Simulation summary

Compound; Space group; Case; Method; Result
CuPd5P2As2; Fmm2; -2.4% biaxial strain in the (010) plane; GGA-PBEsol; "DOS near EF (about ±0.2 eV) 0.582 states/eV per atom; E_strain 9.524 meV atom⁻¹; average in-plane stress (tensile positive) -3.863 GPa"
NbTaSi4; Amm2; -; GGA-PBE; DOS near EF (about ±0.2 eV) 0.414 states/eV per atom
W5Co2MnNi2; P4/mmm; -; r²SCAN; DOS near EF (about ±0.2 eV) 1.141 states/eV per atom
Ni3PdGe4; Pm; +4.5% shear strain between [001] and [010]; PW91; DOS near EF (about ±0.2 eV) 0.325 states/eV per atom